Simulation summary

At the DFT-PBEsol level, Y7ScO4 (space group C2, #5) shows a D(E) averaged from about 0.4 eV below to about 0.4 eV above EF of 0.692 states/eV per atom, a VRH shear modulus G of 54.78 GPa, a VRH-averaged elastic modulus E of 137.5 GPa, a highest Γ-point phonon frequency of the simulation cell of 419.7 cm^-1, an E_mix (ref. Sc2O and Y2O, both I41/amd) of 13.95 meV per atom and a ν_VRH of 0.255.
According to DFT (LDA), Mg2Sn4Se5Te (space group P3m1) has an E_f of -0.57 eV atom⁻¹.
At the DFT-PBEsol level, VNb2 (space group P-3m1, #164) (remark: without LO-TO splitting) shows an ω_max(Γ) of 182 cm^-1.
According to r2SCAN+D3(BJ), Hf4ZrS9Te (space group P3m1) has a calculated VBM–CBM gap of 0.00 eV.
At the rVV10 level, PbFBr (space group P21/m, #11) shows a calculated VBM–CBM gap of 2.78 eV.
According to hybrid DFT (HSE06), ZrTi3C4 (space group Pm-3m, #221) has an E_f of -0.93 eV atom⁻¹.
At the HSEsol level, Mg3Zr (space group Cmmm, #65) shows a D(E) averaged from about 0.2 eV below to about 0.2 eV above EF of 0.579 states/eV per atom and an average Fermi velocity of 5.119 10⁵ m/s.
According to DFT-PBEsol, MgB2C2 (space group Pnnm) (+5.4% shear strain between [010] and [001]) (remark: without LO-TO splitting) has an ω_max(Γ) of 1157 cm^-1.
At the DFT (LDA) level, Zr6Zn2P (space group P-62m, #189) shows a calculated VBM–CBM gap of 0.00 eV.
At the SevenNet-l3i5 (machine-learned potential) level, CaLa2Te3 (space group P-3m1, #164) shows a lowest q = 0 optical phonon frequency ν_opt (minus sign if imaginary) of 54.38 cm^-1.
According to AM05, aluminum niobate (AlNbO4) (space group F-43m, #216) (remark: without LO-TO splitting) has an ω_max(Γ) of 1028 cm^-1.
According to DFT (r2SCAN), K4SnPbSe2Te2 (space group Pm) has an ε∞ (isotropic average) of 5.293 and a directionally averaged long-wavelength refractive index of 2.301.
According to SevenNet-l3i5+D3(BJ) (machine-learned potential), MgY2SiO6 (space group R-3) has a second-order elastic constant C44 of 36.62 GPa, a ν_VRH of 0.359, an aggregate compressional wave velocity VP of 6.809 km/s, an isotropic aggregate VS of 3.196 km/s and a Debye temperature from elastic wave velocities of 490.4 K.
At the DFT-PBEsol level, AlGa3GeO8 (space group Cm) shows a hole effective mass (harmonic mean over directions) of 3.026 mₑ, a VRH shear modulus G of 82.23 GPa, a VRH-averaged elastic modulus E of 211.6 GPa, a highest Γ-point phonon frequency of the simulation cell of 800.3 cm^-1, an E_mix (ref. Ga4GeO8 and Al4GeO8, both C2/m) of -4.054 meV per atom and a ν_VRH of 0.286.
At the DFT-PBEsol level, ZrSc2Pt3Pd3In3 (space group Imm2, #44) (+1% (100) biaxial strain) shows a mean atomic volume of 17.4 Å³ per atom.
According to PET-OMat-S (machine-learned potential), GeHf3C3Sn (space group Amm2, #38) has an E_f of 0.22 eV atom⁻¹.